Calculated properties

According to r2SCAN, Ir-for-Ru substitution in amorphous Ru50Ti50 (average over sites) (remark: not checked against measurements; a learned potential made the glass; sites were chosen for an easy hop of the host's atom) has a dopant–vacancy pair binding energy, adjacent Ru vacancy, positive if attractive of 0.16 eV and an energy barrier for hopping into an adjacent Ru vacancy of 0.70 eV.

According to r2SCAN, W-for-Ru substitution in amorphous Ru72B28 (average over sites) (remark: not checked against measurements; a learned potential made the glass; sites were chosen for an easy hop of the host's atom) has a dopant–vacancy pair binding energy, adjacent Ru vacancy, positive if attractive of 0.05 eV.